r2SCAN+rVV10 predicts that the N_O defect at the head-to-tail 90° (011) domain wall in Pca21 HfO2 (a twin that exchanges b and c, by the operation (a,c,b), charge -1, defect at (0.25, 0.75, 0.75) of the non-polar parent's cell, 3-fold O site, one defect per 74 Å² of wall) has a shortest bond of N (at its best place at the wall) of 2.03 Å, a Bader charge of N (at its best place at the wall) of -1.75 e, a shortest bond of N (in its preferred domain) of 2.00 Å and a Bader charge of N (in its preferred domain) of -1.70 e.